Computed values

When the etch step (*CH2)2(*O)SiF + HF(g) + NH3(g) → (*CH2)2SiF2 + *OH + NH3(g) (HF breaking the Si-O back bond, with NH3 as the proton's relay; CH2 in place of two of the site's O neighbours) on (101) surface of α-cristobalite SiO2 with a single-silanol density of 4.9 nm⁻² (1.63 nm² cell) is calculated with r2SCAN+rVV10, the change in outward dipole moment per cell after the reaction step and removal of any gaseous product, relative to the surface before the step is 0.02 e Å.
We ran r2SCAN+rVV10 on the etch step (*Ge)SiCl3 + *Ge-Cl → *Ge + *Ge + SiCl4(g) (SiCl4 leaving, with a neighbour's Cl; once the site has reacted with 2 Cl2) on Si0.5Ge0.5(100)-(2×1):Cl (one Cl per dimer atom) (at the Si that starts bonded to Cl at 2.07, Cl at 2.07, Cl at 2.08, Cl at 2.68 and Ge at 2.55 Å, whose 2.55 Å bond breaks, 1.22 nm² cell) (remark: includes the strain of a crowded layer; may include the relief of strain in an etched pit; one random arrangement of the alloy) and found that its change in outward dipole moment per cell after the reaction step and removal of any gaseous product, relative to the surface before the step is 0.09 e Å.